We ran PET-OMat-S+D3(BJ) (machine-learned potential) on ordered In0.75Al0.25Sb [Pm] and found that its atomic volume is 33.5 A^3/atom.
When zinc-blende ZnSe is calculated with PBE+D3(BJ), the heat of formation is -0.66 eV per atom. When it is measured, the formation enthalpy is -170.3 kJ/mol.